Compound & System & Functional & Remark & Result \\
\hline
O vacancy with added H near the amorphous Al$_{2}$O$_{3}$/amorphous InGaZn$_{4}$O$_{7}$ interface & 0.4 Å into the a-Al$_{2}$O$_{3}$ from interface 2 & DFT (r2SCAN) & one site in one model; one charge is only metastable; the passivant doesn't stay bonded at the defect; a nearby site is lower; a lower state of another sort isn't counted; includes a wider rearrangement of the stack; an unsure charge correction; the same calculation in HSE06 missed its lab check & (+3/+1) charge transition level above the a-InGaZn$_{4}$O$_{7}$ VBM 1.89 eV \\
near-interface oxygen vacancy in a-HfO$_{2}$/a-InGaZn$_{4}$O$_{7}$ & z = 1.8 Å into a-InGaZn$_{4}$O$_{7}$ (z = 0 at interface 1), bonding neighbors: 1 Ga, 1 In, 2 Zn & HISS & one site in one model; one charge is only metastable; the glass itself may hold the carrier; not converged with the cell's size; a lower structure may be missing; the same calculation in HSE06 missed its lab check & (+2/0) charge transition level above the a-InGaZn$_{4}$O$_{7}$ VBM 3.75 eV \\